First-principles data

scalar-relativistic Hartree-Fock predicts that an isolated pair of neutral Ga and Br atoms (lowest electronic state found, head-on collision, by centre-of-mass energy) (remark: not checked against measurements) has a distance of closest approach at 1 eV of 1.783 Å, a distance of closest approach at 3 eV of 1.703 Å, a distance of closest approach at 10 eV of 1.537 Å, a distance of closest approach at 30 eV of 1.315 Å, a distance of closest approach at 100 eV of 1.037 Å and a distance of closest approach at 300 eV of 0.810 Å.
rev-vdW-DF2 predicts that cyclo[CCHCHCHCH](ads) → cyclo[CCCHCHCH](ads) + H(ads) over Al-terminated Al3Ti (110) (remark: not checked against measurements) has a reaction energy at infinite separation of the adsorbed species of -0.14 eV.
rev-vdW-DF2 gives MoO2(CH3)I/Mo(110) a shortest Mo-Mo bond length at the adsorbate/surface interface of 2.44 Å, a minimum bond length from adsorbed-species carbon to surface molybdenum of 2.31 Å, a minimum bond length from adsorbed-species hydrogen to surface molybdenum of 2.15 Å, a minimum bond length from adsorbed-species iodine to surface molybdenum of 2.92 Å, a minimum bond length from adsorbed-species oxygen to surface molybdenum of 2.06 Å and a Mo–C bond length in the adsorbate of 2.45 Å.
r2SCAN+rVV10 predicts that a single Au adatom on a pseudomorphic Au monolayer on Ru(0001) (remark: not checked against measurements; the added element's arrangement is assumed) has a minimum activation energy for surface diffusion by hopping of 0.086 eV.
rev-vdW-DF2 predicts that CHOH/RuSi(110) (CsCl-type, Ru/Si-terminated) (remark: this method missed its lab check) has an energy of formation from CH4(g), H2O(g) and H2(g) of 1.64 eV.
HSE06 on r2SCAN geometries predicts that an In atom (neighbours O at 2.08, 2.08, 2.10 and 2.11 Å; nearest metal Zn at 3.23 Å; 4.71 Å from the defect) at an O vacancy (charge +1; the missing O was bonded to 1 In, 1 Ga and 1 Zn; nearest metals Ga at 1.7 Å, Zn at 1.9 Å, In at 2.1 Å, Zn at 3.3 Å and In at 3.4 Å) in amorphous In-Ga-Zn oxide (In:Ga:Zn = 2:1:2) (remark: not checked against measurements; a learned potential made the glass; this method's Ga and In couplings were 30 to 70% too small in two measured radicals; the isotropic part lacks core polarization; this form is never the stable one in HSE06) has a Fermi contact term for ¹¹⁵In of 111 MHz, a smallest-magnitude principal value of the ¹¹⁵In hyperfine tensor of 108 MHz, a principal hyperfine parameter Aii of ¹¹⁵In (second largest in magnitude) of 108 MHz and a ¹¹⁵In hyperfine interaction along the principal axis of strongest coupling of 117 MHz.
PBEsol on HSE06 geometries predicts that a substitutional N impurity at the O site next to a substitutional Al impurity at the Hf site (N(O)–Al(Hf)) in m-HfO2 (charge -1, spin 1/2, on the O site with 3 Hf at a mean 2.08 Å, about C1 symmetry, nucleus: Hf with 6 O at 2.03 to 2.28 Å and 1 N at 2.17 Å, 2.17 Å from the atom with the most spin) (remark: this charge is never the stable one; the isotropic part lacks core polarization) has a ¹⁷⁷Hf Fermi contact hyperfine interaction of -24.4 MHz and a ¹⁷⁷Hf anisotropic hyperfine parameter b (A∥ = a + 2b) of 1.04 MHz.
rev-vdW-DF2 predicts that Al(N(CH3)2)2Cp adsorbed on Al-terminated γ-TiAl(110) has an Al–C bond length in the adsorbate of 2.14 Å.